Calculated properties

At the r2SCAN level, the (100) ordered In₀.₂₅Ga₀.₇₅As surface (space group No. 215) shows a r2SCAN molecular adsorption energy of CH₄ of -0.06 eV.